compound; symmetry; case; theory; remark; result
gaseous Rh(acac)Cl2; -; acac: acetylacetonate; ωB97M-V//ωB97X-D3(BJ); -; ground-state spin multiplicity 3
bare InP (110) substrate; -; Cl atom (bonded to Si, and to In of the surface) of intact adsorbed SiMe3Cl, surface coverage 0.68 nm⁻²; HSE06 ΔSCF on r2SCAN+rVV10 geometries; its lab check passed, but had no case like this; core-level Cl 2p3/2 binding energy (from the vacuum level of the adsorbate-free surface, calibrated to one measured line) 204.86 eV
transition state of the gas-phase ligand exchange Sc(Me-amd)Cp2 + SiH3N(CH3)2 → Sc(N(CH3)2)Cp2 + SiH3N(C(CH3)(NCH3))(CH3); -; "singlet path, step 2 of 2; Me-amd: N,N'-dimethylacetamidinate"; ωB97X-D3(BJ); -; "Si-N distance (bond that the reaction forms) 1.78 Å; Si-N Mayer bond order (bond that the reaction forms) 0.98"
a-In–Ga–Zn–O with cation ratio In:Ga:Zn = 5:1:3; -; "O atom (bonded to 4 In; 3.07 Å from the defect) at an O vacancy (charge +2; the missing O was bonded to 3 In and 1 Zn; nearest metals Zn at 2.2 Å, In at 2.4 Å, In at 2.5 Å, In at 2.6 Å and In at 3.0 Å)"; HSE06 on r2SCAN geometries; "such values missed their lab check; a learned potential made the glass"; quadrupole coupling C_Q of ¹⁷O 3.03 MHz
B on Si's site near the interface of Si3N4 on Si(001); -; 3.8 Å into the Si from interface 1; TASK; "one site in one model; shallow levels aren't counted"; stable charge across the gap of Si -1 e
Ni3Si; Pm-3m; Cu on Ni's site; DFT (r2SCAN); -; "Bader charge of Cu -0.02 e; magnetic moment of Cu 0 μB; relaxation volume 1.1 Å³; shortest Cu-Ni distance 2.44 Å; shortest Cu-Si distance 2.50 Å"
the aqueous cleavage of the Ta-O bond of TaO(OH)2-OTaO(OH)2 (a cluster model of Ta2O5) by HF2⁻ with NH4⁺; -; 3 further explicit waters, etchant at 1 mol/L, its parts already together, a path on which the metal first binds the new group; ωB97M-V/SMD//B3LYP-D4; "this method missed its lab check; the change with temperature is unreliable; rough, as its top isn't a saddle; the metal has fewer neighbors than in many solids, so may react far more easily than its film; the metal may hold too few waters; ωB97M-V's barriers on metals are below measured ones; forms with a further bridge, which can be much lower, were left out"; "Gibbs energy barrier at 80 °C (largest rise from the reactants or any minimum reached first) 62.9 kJ/mol; log10 of the Eyring rate per bond in s⁻¹ (80 °C, 1 mol/L of preassociated etchant) 3.6"
zinc-blende ZnTe; -; C_Te, charge state -2, free-carrier scattering neglected, defect concentration 1 × 10²⁰ cm⁻³; r2SCAN + T-matrix and Boltzmann transport; "this method missed its lab check on dopants that give free carriers; the defect's scattering is probably a little low"; "lattice thermal conductivity at 300 K (free paths limited by boundaries to 20 nm) 2.27 W/(m K); lattice thermal conductivity at 300 K (free paths limited by boundaries to 100 nm) 4.44 W/(m K); lattice thermal conductivity at 300 K (free paths limited by boundaries to 1000 nm) 8.56 W/(m K)"
IrCl3* → IrCl2* + Cl* on Ir(111) already carrying 7.8 × 10¹⁴ Si adatoms/cm²; -; cell cross-section 1.03 nm^2; harmonic transition-state theory on r2SCAN+rVV10//rev-vdW-DF2; "the same calculation in rev-vdW-DF2 missed its lab check on clean surfaces' barriers; the surface itself rearranges; may be too fast, as any rise to the separated fragments isn't counted"; log10 of the reaction probability per collision from the gas (300 °C) 0.0
a-In–Ga–Zn–O with cation ratio In:Ga:Zn = 1:3:6; -; "Ga atom (with a share of the trapped electrons; neighbours O at 1.86, 1.91 and 1.93 Å; nearest metal Ga at 2.43 Å; 2.82 Å from the defect) at an O vacancy holding one H (charge -1; as H on metal; the missing O was bonded to 1 Ga and 3 Zn; nearest metals Zn at 1.9 Å, Zn at 2.0 Å, Ga at 2.1 Å, Zn at 2.7 Å and Ga at 2.8 Å)"; HSE06 on r2SCAN geometries; "such values missed their lab check; a learned potential made the glass; metals trap two of the electrons, and in HSE06 such forms are almost never as stable as charge +1"; "quadrupole coupling C_Q of ⁷¹Ga 23.2 MHz; field-gradient asymmetry η 0.16"
amorphous In-Ga oxide (In:Ga = 1:1); -; "Ga atom (bonded to 4 O; 2.29 Å from the defect) at an O vacancy holding one H (charge -1; as H on metal; the missing O was bonded to 2 In and 1 Ga; nearest metals Ga at 1.5 Å, In at 1.8 Å, In at 2.3 Å, Ga at 3.0 Å and Ga at 3.3 Å)"; LAK on r2SCAN geometries; "such values missed their lab check; a learned potential made the glass; it may ionize in a larger cell; metals trap two of the electrons, and in HSE06 such forms are almost never as stable as charge +1"; quadrupole coupling C_Q of ⁷¹Ga 8.1 MHz
Cd-doped wurtzite ZnS with Cd on 33.3% of cation sites; -; stress-free, Zn32Cd16S48 SQS supercell, one configuration; r2SCAN+rVV10; not checked against measurements; "static permittivity perpendicular to c (at fixed strain) 8.47; static permittivity along c (at fixed strain) 8.97; optical permittivity perpendicular to c 5.44; optical permittivity along c 5.55"
Nb2N; P-31m, No. 162; vacancy-mediated migration of antimony, substitutional on the Nb site, paired with V_Nb; DFT (r2SCAN); "not checked against measurements; activation energies built on it missed their lab check"; "migration barrier (within the (001) plane) 4.10 eV; upper bound on the migration barrier (in all three dimensions) 4.43 eV; top of the highest hop in which the guest moves (above the lowest guest-vacancy pair) 4.10 eV"
gas-phase dissociative electron attachment e⁻ + Mo(vtms)(CO)5 → Mo(CO)5⁻ + SiMe3(vinyl); -; vtms: vinyltrimethylsilane; r2SCAN-D4//ωB97X-D3(BJ); not checked against measurements; thermochemical threshold energy at 0 K -0.90 eV
substitutional carbon (C_O) with additional hydrogen near the a-Al2O3/a-InGaZnO4 heterointerface; -; d_int = 0.1 Å (in a-InGaZnO4, from interface #2); hybrid DFT (HSE06); "one site in one model; includes a wider rearrangement of the stack; an unsure charge correction; its depth differs with its charge; the defect moves or rebonds away from this site; not checked against measurements"; binding energy (positive if bound) relative to interstitial H 4.7 Å into the amorphous InGaZnO4 (Fermi level at the CBM of amorphous InGaZnO4) -0.26 eV
antipolar o-Hf0.5Zr0.5O2 (210) film (Pbca, freestanding, 8 cation layers thick); -; hkl relative to a 10.0 Å × 5.2 Å × 5.1 Å cell, alternating Hf and Zr cation planes, each surface covered with 6 H2O per 73 Å² cell; r2SCAN+rVV10; "not checked against measurements; sensitive to the arrangement of H"; "magnitude of the difference between its faces' vacuum levels 0.16 eV; change in ionisation energy from the bare film (from the bulk band edge, mean of both faces) 0.07 eV"
(010)-oriented monoclinic HfO2 between two (001)-oriented TiN electrodes; -; "N atom (bonded to 4 Ti at 1.97 to 2.23 Å and 1 La at 2.36 Å; bonded to the added La; in the electrode's outer plane) at La on Ti's site (1.0 Å outside the electrode's outer plane) in a stack"; PBEsol ΔSCF on r2SCAN geometries; "atoms' shifts narrowly missed their lab check; one small model of the interface; the stack has a lower, rebuilt form; includes a wider rearrangement of the stack"; "core-level N 1s binding-energy shift (relative to the same atom without the defect) -0.41 eV; initial-state part of the N 1s shift (relative to the same atom without the defect) -0.46 eV; final-state (screening) part of the N 1s shift (relative to the same atom without the defect) 0.05 eV"
amorphous In-Zn-O with In:Zn = 1:1; -; "O atom (bonded to 3 In and 1 Zn; 2.79 Å from the defect) at an O vacancy (charge 0; the missing O was bonded to 4 In; nearest metals In at 1.4 Å, In at 2.0 Å, In at 2.4 Å, In at 2.5 Å and Zn at 3.3 Å)"; DFT (r2SCAN); "not checked against measurements; a learned potential made the glass; with the core hole its sign may differ"; "initial-state O 1s binding-energy shift (relative to its element's mean in the defect-free film) 0.12 eV; initial-state O 1s binding-energy shift (relative to the same atom without the defect) 0.31 eV"
a-In–Ga–Zn–O with cation ratio In:Ga:Zn = 5:1:6; -; O atom (bonded to 2 In and 1 Zn at 1.94 to 2.13 Å), melt-quench model no. 7, without defects; DFT (r2SCAN); "such values missed their lab check; a learned potential made the glass"; "quadrupole coupling C_Q of ¹⁷O 4.50 MHz; field-gradient asymmetry η 0.61"
aqueous [TiCl(OH)4(H2O)]⁻ + e⁻ = [TiCl(OH)4(H2O)]²⁻; -; -; PBE0-D3(BJ)/SMD//B3LYP-D4 with 12 explicit outer waters; the method's mean absolute error on like measurements is 0.19 V; standard reduction potential vs SHE -0.80 V
aqueous cleavage of the Si-N bond of Si(OPO(OH)2)(OH)2-NHSiH3 (a cluster model of nitride in phosphoric acid) by water (helped by NH3); -; 1 M etchant, 3 more waters treated explicitly, associative channel; LC-ωPBE-D3(BJ)/SMD//B3LYP-D4; "this method missed its lab check; the change with temperature is unreliable; ωB97M-V's Si-N barriers are far below those from measured etch rates"; log10 of the Eyring rate per bond in s⁻¹ (80 °C, 1 mol/L of etchant) 5.2
hexagonal La2O3; P-3m1; Hf on La's site next to Si on La's site, in its lowest form at each charge; hybrid DFT (HSE06); not checked against measurements; "relaxation volume (charge +2, Fermi level at the valence band top) -6.1 Å³; relaxation volume (charge +2, Fermi level at the conduction band bottom) -4.4 Å³; slope of the formation energy with tensile biaxial strain in the (001) plane (charge +2, Fermi level at the valence band top) 395 meV/%; slope of the formation energy with tensile strain under uniaxial stress along [100] (charge +2, Fermi level at the valence band top, minimum over orientations) 62 meV/%; slope of the formation energy with tensile strain under uniaxial stress along [100] (charge +2, Fermi level at the valence band top, maximum over orientations) 70 meV/%"
zinc-blende GeSi; -; Co_Ge, ordered host, defect in charge state 0, spin 2S = 1; DFT (r2SCAN); rough, as its electronic state depends on the k-points; displacement of Co from the lattice site 0.05 Å
reaction Rh(hfac)(CO)2* → Rh(CF3C(O)CC(CF3)O)(CO)2* + H* on Rh(100); -; hfac: hexafluoroacetylacetonate; rev-vdW-DF2; this method missed its lab check; "activation barrier from the adsorbed reactant 1.14 eV; energy of the transition state relative to the gas-phase reactant -3.11 eV"
amorphous In-Ga-Zn oxide (In:Ga:Zn = 3:2:1); -; "O atom (of a hydroxyl; neighbours Ga at 1.98 Å (which has 4 O), In at 2.17 Å (6 O); H at 0.978 Å; 0.98 Å from the defect) at interstitial H (charge -1; as a hydroxyl; nearest metals Ga at 2.4 Å, In at 2.5 Å, In at 2.8 Å, In at 3.0 Å and In at 3.6 Å)"; HSE06 ΔSCF on r2SCAN geometries; "a learned potential made the glass; it may ionize in a larger cell; metals trap two of the electrons, and in HSE06 such forms are almost never as stable as charge +1; without the cell's charged background, about 0.2 eV higher per unit of positive charge"; core-level O 1s binding-energy shift (relative to its element's mean in the defect-free film) 2.07 eV
the aqueous cleavage of the Si-N bond of Si(OH)3-NHSiH3 (a cluster model of silicon nitride) by H3PO4; -; 4 further explicit waters, etchant at 1 mol/L, associative path; ωB97M-V/C-PCM//B3LYP-D4; "this method missed its lab check; ωB97M-V's Si-N barriers are far below those from measured etch rates"; "Gibbs energy barrier at 25 °C (largest rise from the reactants or any minimum reached first) 37.0 kJ/mol; log10 of the Eyring rate per bond in s⁻¹ (25 °C, 1 mol/L of etchant) 6.3"
amorphous In-Zn-O with In:Zn = 2:1; -; "O atom (bonded to 3 In and 1 Zn; 2.84 Å from the defect) at two interstitial H from a split H2 (charge 0; as one H on metal and a hydroxyl; the metals nearest to either H are Zn at 1.6 Å, Zn at 1.7 Å, In at 2.6 Å, Zn at 2.6 Å and In at 2.6 Å)"; HSE06 on r2SCAN geometries; "such values missed their lab check; a learned potential made the glass"; quadrupole coupling C_Q of ¹⁷O -3.34 MHz
4H-SiC; -; La_C, 4H structure, La displaced from the hexagonal carbon site on relaxation, defect charge +3, 1×10²⁰ defects per cm³, excluding scattering by free carriers; PBEsol (partly with r2SCAN force constants) + T-matrix and Boltzmann transport; "the same calculation in r2SCAN missed its lab check on dopants that give free carriers; the defect's scattering is probably a little low; from a small supercell, whose images affect the defect strongly"; "mean phonon-defect scattering rate (2 THz) 12 ns⁻¹; mean phonon-defect scattering rate (3 THz) 390 ns⁻¹; mean phonon-defect scattering rate (4 THz) 290 ns⁻¹; mean phonon-defect scattering rate (6 THz) 140 ns⁻¹; mean phonon-defect scattering rate (8 THz) 220 ns⁻¹; mean phonon-defect scattering rate (12 THz) 200 ns⁻¹"
amorphous In-Zn-O with In:Zn = 1:2; -; "O atom (bonded to 1 In and 3 Zn; 3.53 Å from the defect) (the higher in coupling of 2 such) at an O vacancy holding one H (charge +1; as H on metal; the missing O was bonded to 4 Zn; nearest metals Zn at 1.9 Å, Zn at 1.9 Å, Zn at 2.4 Å, Zn at 3.1 Å and Zn at 3.2 Å)"; LAK on r2SCAN geometries; "such values missed their lab check; a learned potential made the glass"; quadrupole coupling C_Q of ¹⁷O 2.72 MHz
bare monoclinic ZrO2(001); -; ordered monolayer of the sulfonic acid C12H26O3S (R-SO3H → RSO3* + H*, R = dodecyl, H* on a surface anion), 3.73 molecules per nm², 1 per cell; rev-vdW-DF2; "this kind of calculation missed its lab check; such tilts were far too large"; tilt of the tails from the surface normal 49 degrees
vapor-phase reaction Cp₂MoH₂ + SiCl4 ⟶ Cp₂Mo(H)Cl + SiHCl3; -; -; ωB97X-D3(BJ); -; "reaction entropy at 298 K and 1 bar 17.0 J/(mol K); zero-point contribution to the reaction enthalpy 3.5 kJ/mol"
diamond cubic Si; Fd-3m, No. 227; nearest-neighbor S_Si–Se_Si pair, net spin moment: 1 μB for charge +1, 0 μB for charge 0; DD-r2SCAN; depends on the cell's size; "mass-weighted displacement ΔQ between the charge states (+1/0) 0.50 amu^½ Å; largest displacement of an atom between the charge states (+1/0) 0.02 Å"